DFT results

According to r²SCAN+rVV10, monoclinic HgAg₂GeSe₂S₂(110) surface (C2) has a specific surface energy of 0.43 J/m².
At the r²SCAN level, β-GaNi(211) surface (spin-restricted) shows a specific surface energy of 1.38 J/m².
According to r²SCAN+rVV10, triclinic Cd₈Hg₃CuTe₁₂(001) surface (P1) has a specific surface energy of 0.42 J/m².
According to r²SCAN, orthorhombic GaV₃N(001) surface (Cmcm) has a specific surface energy of 2.14 J/m².
According to r²SCAN+rVV10, rhombohedral Hf₃O(112̄6) surface (R3̄c) has a specific surface energy of 2.50 J/m².
According to r²SCAN, trigonal Al₂Ga₂ZrC₄(0001) surface (P3̄m1) has a specific surface energy of 0.52 J/m².
According to r²SCAN+rVV10, monoclinic Ga₃CuZr₂(001) surface (Cm) has a specific surface energy of 1.88 J/m².
In the lab, ZrC (Fm-3m) shows a mean surface energy of 0.9 J/m². According to r²SCAN+rVV10, rocksalt zirconium carbide(100) surface (Fm3̄m) has a specific surface energy of 1.98 J/m².
According to r²SCAN, orthorhombic OsMo₅Nb₆(015) surface (Immm) has a specific surface energy of 3.10 J/m².
According to r²SCAN, B19 PtV(001) surface (Pmma) has a specific surface energy of 2.12 J/m².
According to r²SCAN, tetragonal Mo₄NbSi₃(101) surface (I4/mcm) has a specific surface energy of 2.27 J/m².
At the r²SCAN+rVV10 level, the (210) surface of ZnIn2GeN4 (Pc) shows a specific surface energy of 1.80 J/m².
According to r²SCAN, tetragonal Nb₅Si₄(210) surface (P4₁2₁2) has a specific surface energy of 1.99 J/m².
According to r²SCAN, perovskite KTO(211) surface has a specific surface energy of 1.09 J/m².
At the GGA-PBEsol level, orthorhombic AlAg₂Sr₂(011) surface (Fdd2) shows a specific surface energy of 0.67 J/m².
At the GGA-PBEsol level, rhombohedral Sn₂Zr₅C₃(011̄5) surface (R3̄m) shows a specific surface energy of 1.98 J/m².